Simulation summary

PW91 gives trigonal InAlPSb (P3m1) (-3% biaxial strain parallel to (11-20)) a density of states within about 0.2 eV of the Fermi level of 0.090 states/eV per atom.

r2SCAN+D3(BJ) gives CuSe (Fm-3m) a density of states within about 0.2 eV of the Fermi level of 0.495 states/eV per atom and a mean Fermi velocity of 8.521 10⁵ m/s.